1. monoclinic Ta₁₆Ca₇TeO₄₈(0 1 0) (space group No. 8): r²SCAN ionization potential 4.89 eV
2. triclinic VZr₆Br₁₁(0 1 0) (space group No. 2): r2SCAN+rVV10 ionization potential 4.61 eV
3. orthorhombic ZnBaOS(0 1 0) (space group No. 63): r²SCAN ionization potential 5.81 eV
4. Hf2Ni2AlSb (space group I-42d), (101) surface, no spin: r²SCAN ionization potential 4.02 eV
5. AgRhS2 (space group R-3m), (01-12) surface: r2SCAN+rVV10 ionization potential 5.57 eV
6. rhombohedral TaKN₂(10-14) (space group No. 166): r²SCAN ionization potential 3.23 eV
7. tetragonal TaAu₂AgTe₄(1 0 0) (space group No. 112): r2SCAN+rVV10 ionization potential 4.40 eV
8. BeO (space group P63/mmc), (0001) surface: r2SCAN+rVV10 ionization potential 7.21 eV
9. orthorhombic CrAsO₃(0 0 1) (space group No. 62): r2SCAN+U ionization potential 5.81 eV
10. orthorhombic Gd₃NTe₃(0 0 1) (space group No. 64): r2SCAN+rVV10 ionization potential 5.15 eV
11. Na2Li2ZnTeO6 (space group Fddd), (001) surface: r²SCAN ionization potential 4.41 eV
12. orthorhombic WO₂(1 1 1): r2SCAN+U ionization potential 5.50 eV
13. monoclinic B₂Po₂O₇(1 1 -1) (space group No. 12): GGA-PBEsol ionization potential 5.70 eV
14. Sc2TeSe2 (space group Immm), (011) surface: r2SCAN+rVV10 ionization potential 5.75 eV
15. monoclinic ordered Sb₂Te₀.₅Se₂.₅(0 0 1) (space group No. 10): r2SCAN+rVV10 ionization potential 5.43 eV
16. cubic Si₄CS₆(1 1 0) (space group No. 216): r2SCAN+rVV10 ionization potential 5.40 eV